Calculated properties

Ga3BP3Sb [#38]
functional: AK13
average electronic part of the relative permittivity: 9.565
directionally averaged long-wavelength refractive index: 3.093

GaAl3As2Sb2 [Cm]
functional: PBEsol+D3(BJ)
reciprocal of the direction-averaged inverse hole effective mass: 0.169 m0

GdGaAl3 [#42]
functional: HISS
calculated band gap: 0.00 eV

ScCuAg [#107]
functional: SCAN
formation energy per atom: -0.31 eV atom⁻¹

Li2HgSiS3Se [Cm]
functional: PBEsol+D3
formation energy per atom: -0.90 eV atom⁻¹

ordered Cs0.5Rb0.5VN2 [#216], uniaxial strain ∥ [110]: -1%
functional: DD-RSH-CAM
calculated band gap: 1.39 eV

hexagonal delafossite ScCuO2, uniaxial strain ∥ [0001]: +2%
functional: r²SCAN
E_strained − E_unstrained: 4.993 meV atom⁻¹
tension-positive uniaxial stress: 6.341 GPa

ordered Na0.5Li0.5TaS2 [#164]
functional: LDA+SOC
incompressibility: 95 GPa

Sr2ZrSnO6 [#12]
functional: r2SCAN+D3(BJ)-ATM
remark: doubtful
reciprocal of the direction-averaged inverse hole effective mass: 2.082 m0

CaAs2 [#12]
functional: PBEsol
formation energy per atom: -0.66 eV atom⁻¹

NbCu [#59]
functional: r²SCAN
formation energy per atom: 0.11 eV atom⁻¹

YZnIn2 [#123]
functional: PBEsol
direction-averaged ρλ: 16.01 10⁻¹⁶ Ω m²
in-plane ρ0 × λ (⊥ c): 15.91 10⁻¹⁶ Ω m²
ρλ product along [001]: 16.22 10⁻¹⁶ Ω m²
Hill-averaged Poisson ratio: 0.230
longitudinal wave velocity of the polycrystalline aggregate: 4.201 km s⁻¹
transverse sound velocity vt of the polycrystalline aggregate: 2.486 km s⁻¹

trigonal barium disilicide [#164]
functional: SOGGA
calculated band gap: 0.00 eV
measured: BaSi2 (phase not stated): band gap 1.3 eV (indirect, approximate)

Y2CuIn [#123]
functional: BLYP
mean density of states in a window of roughly ±0.2 eV centred on EF: 0.859 states/eV per atom

indium monosulfide (InS) [#187]
functional: PET-OMAD-S+D3(BJ) (machine-learned potential)
formation energy per atom: -0.59 eV atom⁻¹
measured: InS (Pnnm): formation enthalpy -133.9 kJ/mol (298 K)

ordered Hg0.2Cd0.8S0.2Te0.8 [#160]
functional: r2SCAN+SOC
remark: doubtful: the gap is so narrow that the bands may be crossed or inverted
calculated direct gap Eg,dir: 0.072 eV